Computed values

Q: What does DFT-HSE06 give for tetragonal CaTiO<sub>3</sub> (uniaxially strained by -1.5% along [110])?
A: The theoretical lowest direct band-gap energy E<sub>dir</sub> is 3.904 eV, the ΔE vs. the undeformed cell is 2.389 meV per atom and the σ<sub>uniaxial</sub> (tensile > 0) is -4.733 GPa.
Experimentally, unstrained CaTiO3 (orthorhombic perovskite, Pnma) has a smallest direct gap of 3.5 eV (Gamma-Gamma, approximate).

Task: estimate the HSE06+D3 result for triclinic C<sub>16</sub>H<sub>12</sub>N<sub>8</sub>S<sub>2</sub> in P-1, #2.
Answer: theoretical lowest direct band-gap energy E<sub>dir</sub> 2.896 eV

Q: What does DFT-HSE06 give for tetragonal CsNaOsO<sub>4</sub> in I-4, #82?
A: The conduction-band effective mass is 4.39 m_e.

Task: estimate the PET-OMat-S (machine-learned potential) result for rhombohedral Ti<sub>2</sub>CoPtSi<sub>2</sub> in R3m, #160.
Answer: cell volume per atom 16 Å³ per atom

Task: estimate the DFT-r2SCAN result for orthorhombic Fe<sub>4</sub>Co<sub>2</sub>PtNi<sub>3</sub> in Amm2, #38 (at 3 GPa).
Answer: density of states within about 0.2 eV of the Fermi energy 0.668 states/eV per atom, spin polarisation near the Fermi level -62.14 % and largest local magnetic moment (spin contribution) 3.048 Bohr magnetons

Q: What does PBEsol+DMFT give for rhombohedral TiV<sub>2</sub>CrN<sub>4</sub> in R3m, #160?
A: The largest persistent d-electron local moment in the paramagnet is 2.165 Bohr magnetons and the largest instantaneous d-shell magnetic moment is 2.601 Bohr magnetons.

Task: estimate the DFT-PBEsol result for Heusler MnIr<sub>2</sub>Ga.
Answer: density of states within about 0.2 eV of the Fermi energy 0.647 states/eV per atom, average Fermi velocity 2.629 10⁵ m/s, spin polarisation near the Fermi level 94.43 %, shear modulus (VRH average) 96.10 GPa, modulus of elasticity (Hill average) 256.3 GPa and second-order elastic constant C<sub>11</sub> 325.1 GPa

Q: What does DFT-HSE06 give for Hf6PdSn in P3 (on the lattice of Ti6PdSn)?
A: The theoretical energy gap is 0.0 eV.